{"compound": "C49 HfGe₂", "system": "(100) facet, t_film = 9.5 Å", "method": "PBEsol", "remark": "doubtful: the cell's symmetry or starting geometry may have kept it from a lower structure", "work function [eV]": 4.53}
{"compound": "Au₂RhNb₂", "space_group": "Immm, No. 71", "system": "neutral vacancy on the Rh sublattice (V_Rh), 35-atom supercell, referenced to the pure elements", "method": "PBEsol", "defect formation energy [eV]": 3.58}
{"compound": "ZrSe3", "space_group": "P21/m", "system": "Si substituting for Se (site 2 of 3), 1 in 24", "method": "rVV10", "density of states within about 0.4 eV of the Fermi level [states/eV per atom]": 0.137}
{"compound": "CuSbAs₂", "space_group": "I4̄2d, No. 122", "system": "Sn substituting for Sb (Sn_Sb), substituted fraction x = 1/8", "method": "optPBE-vdW", "density of states within about 0.4 eV of the Fermi level [states/eV per atom]": 0.211}